Simulation summary

Crystal  Symmetry  Method  ΔHf [eV atom⁻¹]
Pd2PtSb4  C2/m, no. 12  r2SCAN  -0.4